First-principles data

Formula; Symmetry; Theory; Single-crystal elastic constant C44 [GPa]; VRH Poisson's ratio; Isotropic aggregate V_P [km s⁻¹]; S-wave velocity of the polycrystalline material [km s⁻¹]; Elastic Debye temperature θ_D [K]
B2CSe; I-42d; SevenNet-0 (machine-learned potential); 147.8; 0.246; 8.132; 4.717; 724.9
Ti-Ag compound TiAg; P4/mmm; EAM (force field); 44.89; 0.381; 4.574; 2.009; 259.1
PbGeTeO6; P-6c2; MACE-MPA-0 (machine-learned potential); 25.51; 0.314; 4.749; 2.474; 339.2
AuGaGeSe4; I-4; MACE-MPA-0 (machine-learned potential); 20.80; 0.297; 2.987; 1.604; 180.2
InGeSb; R3m; PET-OMAD-S (machine-learned potential); 23.84; 0.307; 3.110; 1.641; 185.1
Hf2Co3Si (hafnium cobalt silicide); P63/mmc; MACE-MPA-0 (machine-learned potential); 60.59; 0.309; 5.122; 2.694; 374.9
Y-Ru-In compound YRuIn5; P4/mmm; PET-OMat-S (machine-learned potential); 35.31; 0.301; 3.869; 2.066; 239.9
LaCdPO; R-3m; MACE-MPA-0 (machine-learned potential); 43.50; 0.312; 4.925; 2.574; 313.8
NaLiGeTeO6; R3; SevenNet-l3i5 (machine-learned potential); 15.82; 0.252; 4.787; 2.757; 394.8
Fe-Pt-Ag compound FePt2Ag; P4/mmm; PET-OMat-S (machine-learned potential); 72.30; 0.328; 3.905; 1.975; 265.7
CeTeF; P4/nmm; SevenNet-l3i5 (machine-learned potential); 17.29; 0.318; 3.299; 1.704; 200.3
Na3SeO4F; I4/mcm; SevenNet-0 (machine-learned potential); 15.12; 0.298; 4.039; 2.166; 299.6